Within harmonic transition-state theory on RPBE//rev-vdW-DF2, *(CH3)2NNH2 → *CH3N(CH2)NH2 + *H on Mo(110) predosed with bromine to 5.3 atoms nm⁻² (1.12 nm² surface supercell) (remark: may be too fast, as any rise to the separated fragments isn't counted; the reactant is unbound in this method, so this means little) is found to have a lg(k_fwd/s⁻¹) at 200 °C of 7.1, a lg(k_fwd/s⁻¹) at 300 °C of 8.1 and a lg(k_fwd/s⁻¹) at 400 °C of 8.8. the elementary step WF6* → WF5* + F* on tetragonal WSi2(112) (Si termination) with N(CH3)2 pre-adsorbed at 3.2 per nm² (1.24 nm² surface supercell) was studied in harmonic transition-state theory on rev-vdW-DF2 (remark: this method missed its lab check on clean surfaces' barriers; may be too fast, as any rise to the separated fragments isn't counted), where its lg(k_fwd/s⁻¹) at 200 °C equals 9.0, its lg(k_fwd/s⁻¹) at 300 °C equals 9.6 and its lg(k_fwd/s⁻¹) at 400 °C equals 9.9. Within harmonic transition-state theory on rev-vdW-DF2, CH2CCH(ads) → CH2CC(ads) + H(ads) on Al/Cu-terminated θ-CuAl2(101) (remark: this method missed its lab check on barriers) is found to have a lg(k_fwd/s⁻¹) at 200 °C of -1.3, a lg(k_fwd/s⁻¹) at 300 °C of 1.3, a lg(k_fwd/s⁻¹) at 400 °C of 3.2 and a log₁₀(k_−1/s⁻¹), reverse step, per site with θ = 1 for each reacting adsorbate, T = 300 °C of 4.1. Within harmonic transition-state theory on optB88-vdW//rev-vdW-DF2, the decomposition of Al(CH3)2Cl* to Al(CH3)Cl* + CH3* on PF3-covered Al/Ni-terminated NiAl(110) at 3.2 PF3/nm² (0.94 nm² surface supercell) (remark: the same calculation in rev-vdW-DF2 missed its lab check on clean surfaces' barriers; it may split as it lands; may be too fast, as any rise to the separated fragments isn't counted) is found to have a lg(k_fwd/s⁻¹) at 200 °C of 7.9, a lg(k_fwd/s⁻¹) at 300 °C of 8.7 and a lg(k_fwd/s⁻¹) at 400 °C of 9.2.